Within ωB97X-D3(BJ), gaseous ZnCl2(PMe3) (name: dichloro(trimethylphosphine)zinc) is found to have a shortest central atom–ligand distance d(Zn–Cl) of 2.156 angstrom, a maximum centre-to-ligand Zn–Cl distance of 2.173 angstrom, a distance between Zn and P of 2.382 angstrom, an angle subtended at Zn by two Cl atoms of 140 °, a minimum bond angle θ(Cl–Zn–P) of 104 ° and a widest Cl–Zn–P angle of 116 °. Within ωB97X-D3(BJ), gaseous ZnCl2(PH3)⁻ (doublet, in loosely held pieces, anion of: dichloro(phosphine)zinc) is found to have a shortest Zn–Cl distance of 2.281 angstrom and a distance between Zn and P of 4.593 angstrom.